First-principles data

BiSnNi (No. 166) by DFT (LDA) (remark: doubtful: it includes the strain energy of another functional's geometry) => formation energy 0.01 eV/atom
Sr2CaI6 (C2/m) by PET-MAD-S 1.6+D3(BJ) (machine-learned potential) => formation energy -2.17 eV/atom
Zr4NiAg (P4/mcc) by WC (remark: doubtful: it includes the strain energy of another functional's geometry) => formation energy -0.17 eV/atom
SnHgPb2Te4 (No. 10) by DFT-PBEsol => formation energy -0.25 eV/atom
Au4Lu (No. 87) by BLYP (remark: doubtful: it includes the strain energy of another functional's geometry) => formation energy -0.53 eV/atom
NiPdF2 (No. 166) by hybrid DFT (HSE06) (remark: doubtful: it includes the strain energy of another functional's geometry) => formation energy -1.27 eV/atom
AgPdSc (No. 63) by DFT (r2SCAN) => formation energy -0.62 eV/atom
Ga2VZr6 (No. 189) by optB88-vdW (remark: doubtful: it includes the strain energy of another functional's geometry) => formation energy -0.27 eV/atom